DFT results

AgPdF4 (space group C2/m) by DFT-r2SCAN (remark: may be too low, without LO-TO splitting) => highest phonon frequency ω_max 545 cm⁻¹
Cs2CaH4 (space group I4/mmm) by DFT-r2SCAN => highest phonon frequency ω_max 1225 cm⁻¹, highest Γ-point LO phonon wavenumber 1104 cm⁻¹, mean vibrational frequency 426 cm⁻¹, first-moment Debye temperature 817 K, largest frequency gap in the phonon band structure 180 cm⁻¹, vibrational energy at 0 K 79.2 meV per atom